Simulation summary

HSE06 ΔSCF on r2SCAN+rVV10 geometries run on (-111)-oriented monoclinic ZrO2 after surface hydroxylation (4.5 × 10¹⁴ OH/cm² in bridging sites), Zr atom (bonded to 4 N, and to 2 O of the surface) of intact adsorbed Zr(NEtMe)4, θ = 0.75 nm⁻² (remark: its lab check passed, but had no case like this; a bond of the surface opens; less sure for a transition metal in a compound) finished: core-level Zr 3d5/2 binding-energy shift (relative to the substrate's own line) = -0.38 eV
r2SCAN ΔSCF on r2SCAN+rVV10 geometries run on α-quartz SiO2(10-10) with 7.6 vicinal ≡Si-OH per nm², Zr atom (bonded to 4 Cl, and to O of the surface) of intact adsorbed ZrCl4, θ = 0.76 nm⁻² (remark: not checked against measurements; less sure for a transition metal in a compound) finished: core-level Zr 3d5/2 binding-energy shift (relative to Zr bonded to 4 Cl in gaseous ZrCl4) = -0.91 eV, initial-state part of the Zr 3d5/2 shift (relative to Zr bonded to 4 Cl in gaseous ZrCl4) = -0.18 eV, final-state (screening) part of the Zr 3d5/2 shift (relative to Zr bonded to 4 Cl in gaseous ZrCl4) = -0.73 eV
PBEsol ΔSCF on r2SCAN+rVV10 geometries run on hydroxylated anatase TiO2(001), with 4.7 terminal OH per nm², Zr atom (in C6H18N3Zr; bonded to 3 N, and to 3 O of the surface) of the adsorbed product of the step O-H* + Zr(NMe2)4 → O-Zr(NMe2)3* + HNMe2, coverage 0.78 per nm² (remark: not checked against measurements; the real surface's full reconstruction is left out; the product may have lower forms; less sure for a transition metal in a compound) finished: core-level Zr 3d5/2 binding-energy shift (relative to Zr bonded to 4 N in gaseous Zr(NMe2)4) = 1.34 eV
r2SCAN ΔSCF on r2SCAN+rVV10 geometries run on 2×1-reconstructed Si(100) slab with both atoms of every dimer singly F-terminated, Zr atom (bonded to 4 Cl, and to 2 F of the surface) of intact adsorbed ZrCl4, θ = 0.85 nm⁻² (remark: not checked against measurements; at best metastable, as a reacted form is lower; less sure, as electrons probably drifted into a level that the hole pulls down; less sure for a transition metal in a compound) finished: core-level Zr 3d5/2 binding-energy shift (relative to Zr bonded to 4 Cl in gaseous ZrCl4) = -0.98 eV, final-state (screening) part of the Zr 3d5/2 shift (relative to Zr bonded to 4 Cl in gaseous ZrCl4) = -1.42 eV